DFT results

* orthorhombic Mg5Au2In4 (#55): r²SCAN electrons per atom (filled shells, Au 5d) 9.7, band centre from the Fermi level (filled shells, Au 5d) -5.37 eV, electrons per atom (filled shells, In 5s) 1.5, band centre from the Fermi level (filled shells, In 5s) -5.53 eV, electrons per atom (filled shells, In 5p) 2.8, band centre from the Fermi level (filled shells, In 5p) -3.06 eV
* monoclinic K3Cd2RhO6 (#12): r²SCAN electrons per atom (filled shells, O 2p) 5.1, band centre from the Fermi level (filled shells, O 2p) -2.61 eV